DFT results

With G₀W₀@r2SCAN, we obtain for AlP (aluminum monophosphide) (No. 164) a computed band gap by G0W0 of 1.81 eV. Measurements on AlP (zincblende, F-43m) find a band gap of 2.45 eV (298 K, indirect).